Compound	Case	Theory	Remark	Impurity segregation energy from substitutional solution in bulk ruthenium, energetically most favourable site (negative if bound) [eV]
Ti-doped (11-24)[1-100] symmetric tilt GB in hcp Ru	one solute atom per 0.65 nm²	r²SCAN	this method missed its lab check	-0.37